First-principles data

Task: estimate the optB86b-vdW on r2SCAN geometries result for a cadmium atom occupying a molybdenum lattice site (CdMo) in AlMo3 (Pm-3n) (remark: not checked against measurements).
Answer: solution energy of Cd relative to bulk Cd and bulk Mo 2.57 eV

Q: What does HSE give for a nickel atom occupying an aluminum lattice site (NiAl) in zinc-blende AlAs (uncharged, 3 unpaired e⁻)?
A: The smallest eigenvalue of the on-site force-constant matrix of Ni is 8.2 eV/Å², the on-site force constant of Ni along the intermediate principal axis is 8.2 eV/Å² and the Ni self-force constant along the stiffest principal axis is 8.5 eV/Å².

Q: What does HSE06 on r2SCAN geometries give for ZrO2 (P2_1/c) (baddeleyite type, a < b < c, β = 99°, shear plane (110), shear direction [001], all other σij = 0) (remark: the same calculation in r2SCAN missed its lab check)?
A: The theoretical shear strength estimated at the r2SCAN peak-stress strain is 9.41 GPa.

Task: estimate the rev-vdW-DF2 result for NiF2(ads) → NiF(ads) + F(ads) on NiSi(010) (Ni/Si termination, b < a < c) (remark: this method missed its lab check).
Answer: reaction barrier measured from the adsorbed reactant 0.08 eV

Task: estimate the ωB97X-D3(BJ) result for the gas-phase ligand-exchange reaction SiH2F2 + BH3 → SiH3F + BH2F.
Answer: entropy of activation at 298 K and 1 bar (singlet pathway, from separated reactants) -143.4 J/(mol K) and zero-point energy of the singlet transition state relative to the separated reactants 15.5 kJ mol⁻¹

Q: What does HSE06 ΔSCF give for an added N atom (bonded to 2 H at 1.01 Å and 1 C at 1.43 Å; 0.6 Å into the amorphous SiO2 from the interface at the Si face (0001) of 4H-SiC) at a regular C-C bond with added NH (charge 0; 0.1 Å into the 4H-SiC from the interface at the Si face (0001) of 4H-SiC) in a stack of 4H-SiC with SiO2 films on its polar faces (model 4) (remark: atoms' shifts narrowly missed their lab check; one small model of the interface; a bond of the stack has broken; the named bond stays whole, and another breaks)?
A: The binding-energy separation between the N 1s core level and the 4H-SiC VBM (calibrated with one measured line) is 396.68 eV.

Q: What does HSE06 on r2SCAN geometries give for aluminum on the indium sublattice at the In-core 90° Shockley partial dislocation in InP (F-43m) (Burgers vector 1/6⟨112⟩, line along ⟨110⟩, glide plane (111), core structure: glide set, with the double-period reconstruction, one defect per 16.7 Å of line) (remark: the same calculation in r2SCAN missed its lab check in Si)?
A: The Eb to the dislocation (q = 0, Eb > 0 attractive) is 0.17 eV.

Task: estimate the r2SCAN+rVV10 result for the etch step (*Si)2SiBr2 + HF(g) → (*Si)SiBr2F + *SiH (HF breaking the Si-Si back bond; once the site has reacted with 1 Br2) on Si(100)-(2×1), with one Br on each dimer atom (1.18 nm² cell) (remark: includes the strain of a crowded layer; its k-points omit Γ, so the gap may be too wide; one ligand starts as a bridge to another atom).
Answer: theoretical pre-reaction bandgap of the thin slab with surface states 1.41 eV, theoretical energy gap Eg of the thin slab with its surface states at the transition state 1.29 eV and theoretical energy gap Eg of the thin slab with its surface states after reaction, before product desorption 1.63 eV

Task: estimate the HSEsol result for Ca on Y's site next to interstitial H in cubic Y2O3 (Ia-3) (in its lowest form at each charge) (remark: the supercell may bias an open shell's anisotropy; not checked against measurements).
Answer: lowest eigenvalue of the elastic dipole tensor in charge state +1, with the Fermi level at the VBM (positive for lattice expansion) 3.3 eV, intermediate principal value of the force dipole tensor (elastic dipole, positive for dilation of the crystal) in the +1 charge state, EF at the valence band top 3.6 eV and highest elastic dipole principal value for the defect with charge +1, Fermi level at the top of the valence band (expansion positive) 9.4 eV

Task: estimate the optB86b-vdW on r2SCAN geometries result for a rhenium atom occupying a ruthenium lattice site (ReRu) in AlRu (Pm-3m) (element-rich limits at μi = μi(pure element) or where a vacancy formation energy reaches zero, other compounds neglected) (remark: not checked against measurements).
Answer: solution energy of Re under Ru-rich conditions, relative to bulk Re 1.22 eV and solution energy of Re under Al-rich conditions, relative to bulk Re -0.04 eV

Task: estimate the PW6B95-D3(BJ)//ωB97X-D3(BJ) result for the gas-phase reaction Mo(CO)5 + Si(NH2)4 → MoH(NHSi(NH2)3)(CO)5 (second reactant: a molecular model of an amino group; surface modeled: silicon nitride) (remark: not checked against measurements; the pair has a much lower bound form, so the molecule may stay on the site instead; the path may end in a higher isomer of the product).
Answer: molar reaction enthalpy ΔrH at T = 298 K 43.1 kJ mol⁻¹

Q: What does HSE06 ΔSCF on r2SCAN geometries give for an O atom (neighbours Zn at 1.95 Å (which has 4 O), Ga at 2.02 Å (4 O), Zn at 2.05 Å (4 O), Zn at 2.12 Å (4 O); 3.97 Å from the defect) at an O vacancy (charge +2; the missing O was bonded to 3 Ga; nearest metals Ga at 2.5 Å, Ga at 3.3 Å, Zn at 3.3 Å, Zn at 3.4 Å and Ga at 3.5 Å) in amorphous Ga-Zn oxide (Ga:Zn = 2:1) (remark: not checked against measurements; a learned potential made the glass; includes a lasting rearrangement of the glass; without the cell's charged background, about 0.2 eV higher per unit of positive charge)?
A: The XPS chemical shift ΔEb of the O 1s level relative to its mean in the defect-free film is 0.15 eV.

Q: What does r2SCAN+rVV10 give for the etch step (*N)2(*NH)Si(CF3) + HF(g) + H2O(g) → (*N)2SiF(CF3) + *NH2 + H2O(g) (HF breaking the Si-N back bond (to *NH), with H2O as the proton's relay) on β-phase Si3N4 (0001) surface functionalized with NH2 at 6.0 groups/nm² and NH at 6.0 groups/nm² (simulation cell of 1.50 nm²) (remark: not checked against measurements; the path runs on past a lower adduct)?
A: The ΔE_rxn with reactants and products at infinite separation is 1.20 eV, the ΔE (separated reactants → adsorbed products) is 0.75 eV and the desorption energy of the gas-phase product is 0.45 eV.

Q: What does optB86b-vdW on r2SCAN geometries give for Pt dissolved in ZrC (Fm-3m) (element-rich limits at μi = μi(pure element) or where a vacancy formation energy reaches zero, other compounds neglected) (remark: the same calculation in r2SCAN missed its lab check)?
A: The equilibrium activation energy for diffusion by the C vacancy mechanism, relative to its most stable site (Zr-rich limit) is 3.22 eV and the activation energy for C-vacancy-mediated diffusion at equilibrium under C-rich conditions, referenced to the most stable site is 4.76 eV.

Q: What does HSE give for C on As's site next to C on As's site in CuAu-I ordered InGaAs2 (P-4m2) (an ordered alloy, in its lowest form at each charge) (remark: not checked against measurements)?
A: The lowest eigenvalue of the elastic dipole tensor in charge state +2, with the Fermi level at the VBM (positive for lattice expansion) is -6.6 eV, the intermediate principal value of the force dipole tensor (elastic dipole, positive for dilation of the crystal) in the +2 charge state, EF at the valence band top is -2.4 eV and the highest elastic dipole principal value for the defect with charge +2, Fermi level at the top of the valence band (expansion positive) is 2.8 eV.

Q: What does transition-state theory on r2SCAN+rVV10 with PBEsol's prefactor give for an individual Os atom on the (10-10) surface of Ru (remark: this method missed its lab check on barriers; functionals disagree on its spin; the slab's magnetism may be an artefact)?
A: The hopping rate per path in the easiest direction at 25 °C is 76 s⁻¹, the hopping rate per path in the easiest direction at 100 °C is 10000 s⁻¹, the hopping rate per path in the easiest direction at 250 °C is 2.7e+06 s⁻¹ and the hopping rate per path in the easiest direction at 400 °C is 6e+07 s⁻¹.